{"formula": "monoclinic hafnium oxide", "case": "Hf monovacancy, charge -3, spin 1/2, about C1 symmetry, nucleus: O with 2 Hf at 1.91 to 1.95 Å, 2.85 Å from the atom with the most spin", "xc": "DFT-HSE06", "remark": "this charge is never the stable one", "integrated p spin density inside the atomic PAW sphere [electrons]": 0.012}
{"formula": "β-Si3N4", "sg": "P63/m", "case": "O on N's site next to interstitial O, charge 0, spin 1/2, on the N site with 3 Si at a mean 1.73 Å, about Cs symmetry, nucleus: O with 1 Si at 1.64 Å, part of the defect and with the most spin", "xc": "DFT-HSE06", "integrated p spin density inside the atomic PAW sphere [electrons]": 0.555}
{"formula": "IGZO", "sg": "P2/m", "case": "H interstitial neighboring a Zn monovacancy, Ga and Zn ordered in rows, charge 0, spin 1/2, about C1 symmetry, nucleus: O with 1 Ga at 1.94 Å and 3 In at 2.21 to 2.23 Å, 2.67 Å from the atom with the most spin", "xc": "DFT-HSE06", "remark": "this charge is never the stable one", "integrated p spin density inside the atomic PAW sphere [electrons]": 0.035}
{"formula": "quartz (silica)", "sg": "P3221", "case": "F interstitial neighboring an As-for-Si substitution, charge +1, spin 1/2, about C1 symmetry, nucleus: O with 2 Si at 1.60 to 1.62 Å, 4.06 Å from the atom with the most spin", "xc": "DFT-HSE06", "integrated p spin density inside the atomic PAW sphere [electrons]": 0.017}
{"formula": "sapphire (alumina)", "case": "Al monovacancy neighboring a C-for-Al substitution, charge +3, spin 5/2, about C1 symmetry, nucleus: O with 3 Al at 1.86 to 1.94 Å, 4.12 Å from the atom with the most spin, mean of 2 alike", "xc": "DFT-HSE06", "integrated p spin density inside the atomic PAW sphere [electrons]": 0.635}
{"formula": "rutile titanium dioxide", "sg": "P42/mnm", "case": "Fe-for-Ti substitution, charge +2, spin 2, about Cs symmetry, nucleus: O with 1 Fe at 1.90 Å and 2 Ti at 2.21 to 2.23 Å, 1.9 Å from the atom with the most spin", "xc": "DFT-HSE06", "integrated p spin density inside the atomic PAW sphere [electrons]": 0.663}
{"formula": "sinoite (disilicon dinitride oxide)", "case": "N monovacancy neighboring a F-for-O substitution, charge -1, spin 1/2, about C1 symmetry, nucleus: N with 3 Si at 1.69 to 1.82 Å, 1.82 Å from the atom with the most spin", "xc": "DFT-HSE06", "integrated p spin density inside the atomic PAW sphere [electrons]": 0.024}